Computed values

1. Cs2Li2FeO4 (P-1): r²SCAN+U shifted to the HSE06 gap long-wavelength refractive index 1.88, high-frequency dielectric constant ε_∞ 3.54, RI at 589 nm 1.99, long-wavelength Δn 0.154, Δn at 589 nm 0.221, direct absorption edge (α = 1 μm⁻¹) 2.54 eV
2. Sc8P3Te3S (R-3m): r2SCAN meta-GGA interband ε_2 averaged over 800–2500 nm 14
3. CrRu3 (P63/mmc): r2SCAN meta-GGA Cr 3d orbital occupancy per atom 4.9, E_F-referenced center of mass of the occupied Cr 3d partial DOS -2.13 eV, Ru 4d orbital occupancy per atom 7.2, E_F-referenced center of mass of the occupied Ru 4d partial DOS -2.91 eV
4. Ca2YGaTe5 (Cmc21): r²SCAN+rVV10 shifted to the HSE06 gap long-wavelength refractive index 2.91, high-frequency dielectric constant ε_∞ 8.44, RI at 589 nm 3.25, long-wavelength Δn 0.188, Δn at 589 nm 0.218, direct absorption edge (α = 1 μm⁻¹) 1.44 eV